Simulation summary

1. Mn2CoAl3 (space group C2/m): r2SCAN density ρ 5.33 g cm⁻³, energy above the convex hull of competing phases 68 meV atom⁻¹, E_coh 3.99 eV/atom, DOS at E_F 0.23 per eV per atom
2. monoclinic Zn₄PF₅ (space group P2₁): r2SCAN+rVV10 density ρ 4.68 g cm⁻³, energy above the convex hull of competing phases 27 meV atom⁻¹, E_coh 3.47 eV/atom
3. monoclinic NbCu₄ (space group C2/m): r2SCAN density ρ 8.96 g cm⁻³, energy above the convex hull of competing phases 61 meV atom⁻¹, E_coh 4.35 eV/atom, DOS at E_F 0.42 per eV per atom
4. RhBi4 (space group Ia-3d): r2SCAN+rVV10 density ρ 11.05 g cm⁻³, energy above the convex hull of competing phases 5 meV atom⁻¹, E_coh 3.34 eV/atom, DOS at E_F 0.27 per eV per atom; vs measured: density = 11.24 g/cm³ (α, pycnometric)
5. CoN2 (space group Pa-3): PBEsol density ρ 6.35 g cm⁻³, energy above the convex hull of competing phases 145 meV atom⁻¹, DOS at E_F 0.57 per eV per atom
6. monoclinic LaBiZnO₄ (space group P2₁/c): r2SCAN+rVV10 density ρ 7.44 g cm⁻³, energy above the convex hull of competing phases 30 meV atom⁻¹, E_coh 5.13 eV/atom
7. tetragonal HfVCrC (space group P4/nmm): r2SCAN density ρ 9.12 g cm⁻³, energy above the convex hull of competing phases 132 meV atom⁻¹, E_coh 5.95 eV/atom, DOS at E_F 0.21 per eV per atom
8. hexagonal TiTa₃N₆ (space group P6₃/mcm): r2SCAN density ρ 9.47 g cm⁻³, energy above the convex hull of competing phases 434 meV atom⁻¹, E_coh 6.70 eV/atom, DOS at E_F 0.35 per eV per atom
9. NiCoSeS3 (space group P21): r2SCAN density ρ 5.25 g cm⁻³, energy above the convex hull of competing phases 34 meV atom⁻¹, E_coh 3.85 eV/atom, DOS at E_F 0.24 per eV per atom
10. hexagonal Ca₂Cu₂S₃ (space group P6₃/mmc): r2SCAN density ρ 3.82 g cm⁻³, energy above the convex hull of competing phases 39 meV atom⁻¹, E_coh 4.43 eV/atom
11. orthorhombic Sc₂HfN (space group C222₁): r2SCAN density ρ 6.59 g cm⁻³, energy above the convex hull of competing phases 157 meV atom⁻¹, E_coh 5.75 eV/atom, DOS at E_F 0.69 per eV per atom
12. tetragonal Ag₁₈Au₄Cd₁₆Zn₁₁S₁₀ (space group P4̄m2): r2SCAN+rVV10 density ρ 8.36 g cm⁻³, energy above the convex hull of competing phases 54 meV atom⁻¹, E_coh 2.77 eV/atom, DOS at E_F 0.16 per eV per atom